Simulation summary

[PBEsol+D3(BJ)] AuCu(11-20) (space group P-6m2, #187), 5.7 Å thick film: electronic DOS in a window of about ±0.2 eV centered on the Fermi energy = 0.286 states/eV per atom
[PBEsol] Y2ScInN4 (space group R3m): E_form = -1.40 eV per atom
[r2SCAN] sodium ferrate (Na2FeO4) (space group Cmcm, #63), neutral O vacancy (V(O)) (4-fold site), 28-atom supercell, referenced to the pure elements (remark: doubtful: it includes the strain energy of another functional's geometry): energy of formation = 1.53 eV
[rev-vdW-DF2] 2H-molybdenum diselenide (space group P63/mmc, #194), Bi replacing Mo (Bi(Mo)), 1 of 8 replaced: a = 3.399 angstrom, lattice parameter c = 12.89 angstrom, mean dopant-site bond length (CN = 6) = 2.778 angstrom, change in average atomic volume = 4.770 %